First-principles data

Compound & Symmetry & Case & Theory & Remark & Result \\
\hline
*CH$_2$C(CH)CH$_2$ → *CH$_2$C(C)CH$_2$ + *H on RuAl(100) (Al-terminated) & - & - & harmonic transition-state theory on rev-vdW-DF2 & this method missed its lab check on barriers; the barrier may be too low, as DFT didn't follow the whole path & log10 of the forward rate constant in s⁻¹ at 200 °C 0.2; log10 of the forward rate constant in s⁻¹ at 300 °C 2.5; log10 of the forward rate constant in s⁻¹ at 400 °C 4.0; log10 of the backward rate constant in site⁻¹ s⁻¹ at 300 °C and unit coverages 6.0 \\
Cu adatom (single) on Cu(100), top layer Cu_3Sb in composition & - & - & transition-state theory on PBEsol with r²SCAN+rVV10's prefactor & not checked against measurements; the adatom is metastable, as it's lower once it enters or rearranges the surface; the added element's arrangement is assumed; the prefactor is assumed, and may be tenfold off & atomic exchange rate per path, adatom with surface atom, at 25 °C 8.2e+07 s⁻¹; atomic exchange rate per path, adatom with surface atom, at 100 °C 7.1e+08 s⁻¹; atomic exchange rate per path, adatom with surface atom, at 250 °C 8.3e+09 s⁻¹; atomic exchange rate per path, adatom with surface atom, at 400 °C 3.2e+10 s⁻¹ \\
LuPd2Si & Pnma & r2SCAN structure, axes c < b < a & DFT (r2SCAN) & - & specific Sharvin conductance, (001) plane 0.202 ×10¹⁵ S/m²; specific Sharvin conductance, (100) plane 0.226 ×10¹⁵ S/m²; specific Sharvin conductance, (010) plane 0.353 ×10¹⁵ S/m²; specific Sharvin conductance, (110) plane 0.287 ×10¹⁵ S/m²; specific Sharvin conductance, (101) plane 0.217 ×10¹⁵ S/m²; specific Sharvin conductance, (011) plane 0.260 ×10¹⁵ S/m² \\
second intermediate in the aqueous cleavage of the Ge-O bond of Ge(OH)2F-OSiH3 (a cluster model of SiGe's oxide) by H3PO4 & - & 3 further explicit waters, etchant at 1 mol/L, associative path; at this point: adduct & B3LYP-D4/C-PCM & - & length of the Ge–O bond to the leaving group 1.981 Å \\